HSE06 gives O vacancy with added F near the amorphous La₂O₃/amorphous SiO₂ interface (6.1 Å from interface 1 on the amorphous La₂O₃ side) (remark: one site in one model; shallow levels aren't counted; includes a wider rearrangement of the stack) an equilibrium trap charge state with EF at Ev of a-La₂O₃ of 3 e and a stable charge state at the CBM of amorphous La₂O₃ of 1 e.